r2SCAN predicts that Pb substituting for Ag in AgGaTe2 (space group I-42d) (1 in 8) has an a-axis lattice constant of 6.446 Å, a c-axis length of 12.25 Å, a mean dopant-site bond length (CN = 4) of 3.096 Å and a relative change in mean atomic volume of 3.749 %.